Calculated properties

We ran G0W0@ωB97X-D3(BJ)//ωB97X-D3(BJ) on gaseous SnCl3(OH) (name: trichloro(hydroxo)tin) (remark: not checked against measurements) and found that its E<sub>B</sub> of occupied level 8 (numbered from the HOMO, degenerate levels grouped) is 16.4 eV, its E<sub>B</sub> of occupied level 9 (numbered from the HOMO, degenerate levels grouped) is 18.3 eV, its E<sub>B</sub> of occupied level 10 (numbered from the HOMO, degenerate levels grouped) is 25.4 eV, its E<sub>B</sub> of occupied level 11 (numbered from the HOMO, degenerate levels grouped) is 26.1 eV and its E<sub>B</sub> of occupied level 12 (numbered from the HOMO, degenerate levels grouped) is 31.3 eV. We ran HSE06 hybrid DFT on the point defect Lu<sub>Hf</sub> in ferroelectric orthorhombic hafnium oxide (charge +1, spin 1, about C1 symmetry, nucleus: O with 3 Hf at 2.05 to 2.29 Å, 2.36 Å from the atom with the most spin) (remark: a lower, rearranged state exists; the electron may be partly the host's own) and found that its net p-electron spin within the atom's projector augmented-wave sphere is 0.254 electrons.